Simulation summary

Within r2SCAN meta-GGA, a Mo-on-Ta substitution (Mo_Ta) in TiTaCo₆ (P4/mmm, tetragonal) (sublattice concentration 1/4) (remark: doubtful: it includes the strain energy of another functional's geometry) is found to have a substitutional energy of 0.71 eV.

Ba substituting for Sr in SrCaTi2O6 (I-42m) (1 in 4) was studied in DFT (PBE), where its substitutional energy equals 0.62 eV.

Ru substituting for Ir in Ir2Zn11 (I-43m) (1 in 4) was studied in PW91 (remark: doubtful: it includes the strain energy of another functional's geometry), where its substitutional energy equals 0.65 eV.

Within DFT (PBE), P substituting for S in Cd2SSe (P3m1) (1 in 9) is found to have a substitutional energy of 2.17 eV.

An O-on-N substitution (O_N) in Ta₂NbN₃ (P6̄, hexagonal) (sublattice concentration 1/18) was studied in MACE-MPA-0 (machine-learned potential), where its substitutional energy equals -1.16 eV.

Within AM05, a Bi-on-Hf substitution (Bi_Hf) in Ba₃ZrHf₂O₉ (P4/mmm, tetragonal) (sublattice concentration 1/4) (remark: doubtful: it includes the strain energy of another functional's geometry) is found to have a substitutional energy of 8.49 eV.

A Si-on-Al substitution (Si_Al) in ordered Sc₀.₂₅Ga₀.₅Al₀.₂₅N (P4̄2m, tetragonal) (sublattice concentration 1/4) was studied in PET-OMat-S (machine-learned potential), where its substitutional energy equals 0.42 eV.

Sb substituting for Te in ZnTe (F-43m) (1 in 16) was studied in PET-OMat-S (machine-learned potential), where its substitutional energy equals 1.24 eV.

An Y-on-Zr substitution (Y_Zr) in ordered Hf₀.₅Zr₀.₅O₂ (Pban, orthorhombic) (sublattice concentration 1/4) was studied in MACE-MPA-0 (machine-learned potential), where its substitutional energy equals 1.34 eV.

Within DFT-LDA, an Al-on-Si substitution (Al_Si) in stishovite (silica) (sublattice concentration 1/8) (remark: doubtful: it includes the strain energy of another functional's geometry) is found to have a substitutional energy of 1.11 eV.

Within SevenNet-0+D3(BJ) (machine-learned potential), a substitutional Br impurity (Br_Se) in selenium (P3₁21, trigonal) (sublattice concentration 1/27) is found to have a substitutional energy of -0.36 eV.

A Cl-on-C substitution (Cl_C) in rock-salt hafnium carbide (Fm3̄m, cubic) (sublattice concentration 1/16) was studied in DFT (PBEsol) (remark: doubtful: it includes the strain energy of another functional's geometry), where its substitutional energy equals 0.50 eV.

Within LAK, a S-on-Br substitution (S_Br) (4-fold site) in CsAgBr₂ (P2₁/m, monoclinic) (sublattice concentration 1/16) (remark: doubtful: it includes the strain energy of another functional's geometry) is found to have a substitutional energy of 2.02 eV.

Ge substituting for C in NbCrAlC (P63mc) (1 in 8) was studied in SevenNet-l3i5 (machine-learned potential), where its substitutional energy equals 1.69 eV.

Ga substituting for Ge (site 2 of 5) in Ge5Si5C2 (Pm) (1 in 20) was studied in PBEsol+D3(BJ) (remark: doubtful: it includes the strain energy of another functional's geometry), where its substitutional energy equals 0.42 eV.

A P-on-Si substitution (P_Si) (site 5 of 9) in ordered Ge₀.₄₃₇₅Si₀.₅₆₂₅ (Pm, monoclinic) (sublattice concentration 1/18) was studied in DFT (PBEsol) (remark: doubtful), where its substitutional energy equals 0.25 eV.

A S-on-I substitution (S_I) in potassium iodide (Immm, orthorhombic) (biaxial ε∥ = -2.25% on (110), doping level 1/16) was studied in SevenNet-l3i5 (machine-learned potential), where its substitutional energy equals 1.85 eV.

An In-on-Cd substitution (In_Cd) in ordered Mg₀.₇₅Cd₀.₂₅S (R3m, rhombohedral) (biaxial ε∥ = -1.5% on (111), doping level 1/4) was studied in PBEsol+D3 (remark: doubtful: it includes the strain energy of another functional's geometry), where its substitutional energy equals 1.10 eV.

A Si-on-As substitution (Si_As) (next to 1 B) in AlBAs₂ (R3m, rhombohedral) (sublattice concentration 1/14) was studied in PET-OMAD-S+D3(BJ) (machine-learned potential), where its substitutional energy equals 1.16 eV.

A Cd-on-Al substitution (Cd_Al) (next to 6 Al and 6 V) in TiV₃Al₂C₂ (P3m1, trigonal) (sublattice concentration 1/8) was studied in DFT-LDA (remark: doubtful: it includes the strain energy of another functional's geometry), where its substitutional energy equals 0.93 eV.

Within WC, a Zr-on-Nb substitution (Zr_Nb) in TaNbO₅ (P2/m, monoclinic) (sublattice concentration 1/4) (remark: doubtful: it includes the strain energy of another functional's geometry) is found to have a substitutional energy of 0.03 eV.

Within SevenNet-0+D3(BJ) (machine-learned potential), Cl substituting for Se in ZrSe2 (P-3m1) (under +0.75% of biaxial strain in the (0001) plane, 1 in 18) is found to have a substitutional energy of -0.89 eV.

Within SevenNet-0 (machine-learned potential), a C-on-N substitution (C_N) (site 3 of 3) in ordered Hf₀.₂₅Zr₀.₇₅N (Pmmm, orthorhombic) (sublattice concentration 1/16) is found to have a substitutional energy of 1.21 eV.

Within DFT (PBE), a Bi-on-Hg substitution (Bi_Hg) in CdHgZnSe₃ (Imm2, orthorhombic) (sublattice concentration 1/5) (remark: doubtful: it includes the strain energy of another functional's geometry) is found to have a substitutional energy of 1.00 eV.

Within DFT (PBEsol), a Ca-on-Y substitution (Ca_Y) in YInGa₂N₄ (I4̄, tetragonal) (sublattice concentration 1/4) is found to have a substitutional energy of 2.67 eV.

A Te-on-Se substitution (Te_Se) in tantalum diselenide (P6₃/mmc, hexagonal) (sublattice concentration 1/16) was studied in DFT-LDA (remark: doubtful: it includes the strain energy of another functional's geometry), where its substitutional energy equals 0.85 eV.

Within PET-OMAD-S (machine-learned potential), a P-on-S substitution (P_S) (site 3 of 3) in ordered WS₁.₅Te₀.₅ (P3m1, trigonal) (sublattice concentration 1/12) (remark: doubtful: it includes the strain energy of another functional's geometry) is found to have a substitutional energy of 1.24 eV.

A substitutional Pd impurity (Pd_Ni) in nickel (sublattice concentration 1/27) was studied in DFT (PBE), where its substitutional energy equals 0.25 eV.

Within SevenNet-0+D3(BJ) (machine-learned potential), a Hf-on-Nb substitution (Hf_Nb) in ordered KTa₀.₅Nb₀.₅O₃ (R3m, rhombohedral) (sublattice concentration 1/4) is found to have a substitutional energy of -1.47 eV.

A Bi-on-Ti substitution (Bi_Ti) in Mg₂TiGeO₆ (R3, rhombohedral) (sublattice concentration 1/4) was studied in revPBE (remark: doubtful: it includes the strain energy of another functional's geometry), where its substitutional energy equals 7.94 eV.

Within DFT (PBEsol), As substituting for Si (site 2 of 5) in Ge9Si5 (Cm) (1 in 15) (remark: doubtful) is found to have a substitutional energy of 0.55 eV.

Within rVV10, Zr substituting for Hf (6-fold site) in Hf2S2SeTe (P3m1) (1 in 8) is found to have a substitutional energy of -0.09 eV.